{"formula": "C26H26Br2N2Te3", "sg": "P-1", "xc": "DFT-LDA", "CBM effective mass [m0]": 1.52}